When Ag3AlGa2Se6 [P31m] is calculated with PET-OMat-S (machine-learned potential), the E_f is -0.37 eV atom⁻¹.
We ran mBEEF on KNaLi2Be4P4 [C2/m] (remark: doubtful: it includes the strain energy of another functional's geometry) and found that its E_f is -0.60 eV atom⁻¹.
We ran hybrid DFT (HSE06) on Zr8CuAgGa2 [P422] and found that its E_f is -0.25 eV atom⁻¹.
When Hf4Pd [I4/mmm] is calculated with PET-MAD-S 1.6 (machine-learned potential), the E_f is -0.26 eV atom⁻¹.
We ran DFT (PBEsol) on Ag2AuIn [F-43m] and found that its E_f is -0.11 eV atom⁻¹.
We ran WC on Sc3HfZn4 [P4/mmm] and found that its E_f is -0.34 eV atom⁻¹.
We ran DFT-LDA on BaSrBiSbO6 [Cm] and found that its E_f is -2.45 eV atom⁻¹.
When ZrTi2TaN4 [P2/m] is calculated with hybrid DFT (HSE06) (remark: doubtful: it includes the strain energy of another functional's geometry), the E_f is -1.59 eV atom⁻¹.
We ran hybrid DFT (HSE06) on Zr2Ir3Cd2 [R-3m] and found that its E_f is -0.64 eV atom⁻¹.
When Ba4Se2BrCl3 [Cm] is calculated with r2SCAN+SOC, the E_f is -2.65 eV atom⁻¹.
We ran DFT (r2SCAN) on Au3AlRh2S6 [C2/m] and found that its E_f is -0.67 eV atom⁻¹.
When CaN6 [Fddd] is calculated with SevenNet-0 (machine-learned potential), the E_f is -0.23 eV atom⁻¹. Experiment gives CaN6 (Fddd) a formation enthalpy of 14 kJ/mol, or 0.0207 eV/atom (orthorhombic).
When SnGeAs2Se2 [Pnna] is calculated with rVV10, the E_f is -0.15 eV atom⁻¹.
When TaNb3P4 [Cm] is calculated with optB88-vdW (remark: doubtful: it includes the strain energy of another functional's geometry), the E_f is -0.98 eV atom⁻¹.
When RbMgZnBO3Br2 [R3] is calculated with hybrid DFT (HSE06), the E_f is -2.15 eV atom⁻¹.
When Cu3PTe4 [P-43m] is calculated with DFT-LDA, the E_f is 0.05 eV atom⁻¹.
When Hf2InAlC [P4/mmm] is calculated with DFT (r2SCAN), the E_f is -0.35 eV atom⁻¹.
When Rb2K2SrCa3Sb4 [Fmm2] is calculated with DFT (r2SCAN), the E_f is -0.98 eV atom⁻¹.
When Ir2Cu2Pt [C2/m] is calculated with PET-OMat-S (machine-learned potential), the E_f is -0.03 eV atom⁻¹.
When HfZr2TiN4 [P-6m2] is calculated with r2SCAN+SOC, the E_f is -1.83 eV atom⁻¹.
When BiAlO3 [R-3] is calculated with revTPSS (remark: doubtful: it includes the strain energy of another functional's geometry), the E_f is -2.10 eV atom⁻¹.
When Na2BaSrBi2 [P-4m2] is calculated with PBEsol+D3, the E_f is -0.70 eV atom⁻¹.
When TaAgNi2 [I4/mmm] is calculated with MACE-MPA-0 (machine-learned potential), the E_f is 0.01 eV atom⁻¹.
We ran r2SCAN+SOC on BaAg2As2 [I4/mmm] and found that its E_f is -0.58 eV atom⁻¹.